Calculated properties

Formula	Case	Functional	Remark	Closest bonding distance of adsorbate Sb to surface Cu [Å]	Largest change in Sb-H bond length on adsorption [Å]
SbH3 adsorbed on bare Cu(111)	coverage 1.14 per nm², intact	r2SCAN+rVV10	at best metastable, as a reacted form is lower in r2SCAN+rVV10	2.50	-0.007